- amorphous HfO2 with a surface OH density of 6.7 nm⁻², reacted SiH2 (turned into H3OSi (with OH from the slab, on O)), coverage 0.84 per nm²: r2SCAN on r2SCAN+rVV10 geometries (remark: one small patch, and a learned potential made the glass; other products may be lower) vacuum-level shift upon adsorption (vs. the adsorbate-free surface) 0.35 eV
- low-cristobalite SiO2 (101) facet carrying trimethylsilyloxy groups at 2.4/nm² and OH at 2.4/nm², intact adsorbed H2O2, coverage 0.61 per nm²: r2SCAN on r2SCAN+rVV10 geometries (remark: one of several forms of this termination; at best metastable, as a reacted form is lower) vacuum-level shift upon adsorption (vs. the adsorbate-free surface) 0.16 eV
- clean AlN(10-10) surface, intact adsorbed CoCp(CO)2, coverage 1.08 per nm²: r2SCAN on r2SCAN+rVV10 geometries vacuum-level shift upon adsorption (vs. the adsorbate-free surface) -0.62 eV